- SrMg2AsP (space group P3m1), 1 + 1 superlattice: PBEsol ε(0) 15
- Hf<sub>2</sub>ZrAl (space group P4/mmm): PBEsol directionally averaged resistivity–mean free path product 14.30 10⁻¹⁶ Ω m², product of resistivity and electron mean free path in the ab plane 14.76 10⁻¹⁶ Ω m², ρ<sub>0</sub> × λ (∥ c) 13.48 10⁻¹⁶ Ω m², Poisson's ratio (Hill) 0.258, isotropic aggregate V<sub>P</sub> 4.490 km/s, polycrystalline shear wave velocity 2.566 km/s
- LaRuRh<sub>2</sub>B (space group P4/mmm): LDA+SOC (remark: doubtful: it includes the strain energy of another functional's geometry) ΔE<sub>f</sub> -0.5 eV atom⁻¹
- SiGe (space group R3), at 5 GPa: r2SCAN V/N 19 A^3/atom
- CsRb<sub>2</sub>InBr<sub>4</sub> (space group P2/m), under uniaxial strain of +3.6% in the [010] direction: PBEsol V/N 41 A^3/atom
- cubic dizirconium carbide: PBEsol ΔE<sub>f</sub> -0.7 eV atom⁻¹
- Y<sub>3</sub>CoAl<sub>3</sub>Si<sub>2</sub> (space group P-62m): WC D(E) averaged from about 0.2 eV below to about 0.2 eV above E<sub>F</sub> 0.277 states/eV per atom
- LaC (space group I-43m): r2SCAN V/N 29 A^3/atom